Computed values

| Crystal | Space group | System | Method | Conduction-band effective mass [m_e] |
|---|---|---|---|---|
| rhombohedral MgSc2S4 | R-3m, rhombohedral | strained +5.4% in shear between [11-20] and [1-100] | r2SCAN+D3(BJ) | 1.46 |
| BSb | P42/mnm | +3.6% shear strain between [110] and [001] | HSE06 hybrid DFT | 0.34 |
| monoclinic ordered In0.25Ga0.25Al0.5N | C2/m, monoclinic | - | r2SCAN meta-GGA | 0.35 |
| SrHOBr | P63mc | - | r2SCAN meta-GGA | 0.36 |